First-principles data

Compound	Symmetry	Case	Theory	Remark	sum of Hf atomic spin populations [electrons]	sum of N atomic spin populations [electrons]	sum of O atomic spin populations [electrons]
monoclinic HfO2	P21/c	interstitial N next to interstitial N, charge +1, spin 1/2, about C1 symmetry	PBEsol on HSE06 geometries	this charge is never the stable one	0.07	0.59	0.34